Q: What does r2SCAN give for a neutral K vacancy in KLaO2 (P63/mmc) (32-atom cell)?
A: The mean outward displacement of first-shell atoms from the defect site is 0.135 Å and the maximum host-atom displacement Δr_max is 0.136 Å.

Q: What does r²SCAN+D3(BJ) give for a neutral missing selenium atom (VSe) (3-fold site) in Sb3 Se4 (R-3m) (49-atom cell)?
A: The mean outward displacement of first-shell atoms from the defect site is -0.140 Å and the maximum host-atom displacement Δr_max is 0.262 Å.

Q: What does r2SCAN give for a neutral Se vacancy in Y8NSe3S3 (R-3m) (30-atom cell)?
A: The mean outward displacement of first-shell atoms from the defect site is -0.079 Å and the maximum host-atom displacement Δr_max is 0.105 Å.

Task: estimate the r2SCAN result for a neutral missing aluminum atom (VAl) (site 2 of 2) in Al3 Ru4 Ti1 (I4/mmm) (32-atom cell).
Answer: mean outward displacement of first-shell atoms from the defect site -0.066 Å and maximum host-atom displacement Δr_max 0.098 Å